Computed values

crystal; system; theory; remark; result
NCO neutral loss (ZrCl₃(NCO)⁻ → ZrCl₃⁻, gas phase); -; ωB97M-V//ωB97X-D3(BJ); "not checked against measurements; a ground state's spin is unsure"; dissociation energy D_0 5.25 eV
glassy InGaZnO₄; "O atom (of a hydroxyl; neighbours Zn at 1.94 Å (which has 4 O), In at 2.09 Å (5 O); H at 0.972 Å; 0.97 Å from the defect) at interstitial H (charge +1; as a hydroxyl; nearest metals In at 2.6 Å, Ga at 2.7 Å, Zn at 2.7 Å, Zn at 2.8 Å and Ga at 3.0 Å), 1 eV broadening, energy scale calibrated to ZnO's measured peak"; LAK with a full core hole on r2SCAN geometries; "not checked against measurements; a learned potential made the glass"; cross-section at the top of the only O K-edge NEXAFS peak 1.09 Mb